| formula | system | functional | remark | shortest edge of the pseudocubic cell [Å] | middle edge of the pseudocubic cell [Å] | longest edge of the pseudocubic cell [Å] |
|---|---|---|---|---|---|---|
| antipolar orthorhombic (Pbca) HfO2 with Mg on 3.12% of the cation sites and compensating vacancies on 1.56% of the O sites | clamped to the polar phase's (001) plane at 0% biaxial strain, in its own lowest orientation, one quasi-random Hf31MgO63 cell | DFT (r2SCAN) | not checked against measurements | 5.028 | 5.061 | 5.239 |
| tetragonal (P42/nmc) ZrO2 with Mn on 6.25% of the cation sites and compensating vacancies on 3.12% of the O sites | stress-free, one quasi-random Zr30Mn2O62 cell | DFT (PBEsol) | not checked against measurements | 5.072 | 5.074 | 5.153 |
| m-phase Hf0.25Zr0.75O2 (P21/c), uncompensated V_O site fraction 6.25% | no applied stress, one SQS realization with cell contents Zr24Hf8O60 | DFT (PBEsol) | not checked against measurements | 5.102 | 5.206 | 5.258 |
| Mo:ZrO2, tetragonal P42/nmc, 12.5% cation-site substitution with 6.25% cation-site vacancies as charge compensation | no applied stress, one SQS realization with cell contents Zr26Mo4O64 | DFT (r2SCAN) | not checked against measurements; the tetragonal cell is distorted, and is tetragonal only on average | 5.110 | 5.115 | 5.215 |
| antipolar orthorhombic (Pbca) HfO2 with Y on 6.25% of the cation sites, compensating vacancies on 1.56% of the O sites and uncompensated vacancies on 1.56% of the O sites | stress-free, one quasi-random Hf30Y2O62 cell | r2SCAN+rVV10 | not checked against measurements | 5.022 | 5.059 | 5.234 |
| HfO2 with the monoclinic P21/c structure and dual cation substitution by Ca (6.25%) and Mo (6.25%) | no applied stress, one SQS realization with cell contents Hf28Ca2Mo2O64 | DFT (LDA) | not checked against measurements | 5.053 | 5.149 | 5.207 |
| strontium-doped HfO2, monoclinic P21/c polymorph, 3.12% cation-site substitution, 1.56% of O sites vacant as compensation | epitaxially strained to the (111) plane of the polar phase at -1% biaxial strain, in its own lowest-energy orientation, single Hf31SrO63 SQS | DFT (r2SCAN) | not checked against measurements; the monoclinic phase is strongly distorted | 5.060 | 5.164 | 5.394 |
| tetragonal (P42/nmc) HfO2 with Gd on 12.5% of the cation sites and compensating vacancies on 3.12% of the O sites | clamped to the polar phase's (111) plane at -2% biaxial strain, in its own lowest orientation, one quasi-random Hf28Gd4O62 cell | DFT (LDA) | not checked against measurements; the tetragonal cell is distorted, and is tetragonal only on average | 5.050 | 5.054 | 5.061 |
| antipolar orthorhombic (Pbca) ZrO2 with Ti on 6.25% of the cation sites | clamped to the polar phase's (001) plane at 0% biaxial strain, in its own lowest orientation, one quasi-random Zr30Ti2O64 cell | DFT (r2SCAN) | not checked against measurements | 5.019 | 5.053 | 5.288 |
| polar orthorhombic (Pca21) ZrO2 with Al on 6.25% of the cation sites and compensating vacancies on 1.56% of the O sites | clamped to the polar phase's (001) plane at +1% biaxial strain, in its own lowest orientation, one quasi-random Zr30Al2O63 cell | DFT (LDA) | not checked against measurements | 4.970 | 5.050 | 5.242 |
| antipolar orthorhombic (Pbca) Hf0.5Zr0.5O2 with Gd on 3.12% of the cation sites, Ga on 3.12% of the cation sites and compensating vacancies on 1.56% of the O sites | stress-free, one quasi-random Hf15Zr15GdGaO63 cell | DFT (PBEsol) | not checked against measurements | 5.016 | 5.074 | 5.230 |
| vanadium and nitrogen co-doped monoclinic ZrO2 (P21/c) with cation-site and anion-site dopant fractions of 12.5% and 6.25% respectively | no applied stress, one SQS realization with cell contents Zr28V4O60N4 | r2SCAN+rVV10 | not checked against measurements | 5.117 | 5.143 | 5.358 |